DFT results

Crystal	Symmetry	Method	Lattice thermal conductivity κ_a at 300 K (Boltzmann transport, HSE06 hybrid functional) [W m-1 K-1]	κ_ph,b (300 K, HSE06 BTE) [W m-1 K-1]	HSE06 lattice thermal conductivity κ_lat in the c direction at 300 K from the phonon Boltzmann equation [W m-1 K-1]	Cutoff MFP giving half of the total lattice thermal conductivity at 300 K by the BTE with the HSE06 hybrid functional [nm]	Isotopically pure mean κ_L at 300 K (HSE06, BTE) [W m-1 K-1]	Γ_4ph/Γ_total of heat-carrying modes (300 K, BTE, HSE06) [%]
MgZnSeS	P3m1	DFT-HSE06	18.30	18.30	13.20	104.2	17.43	13.0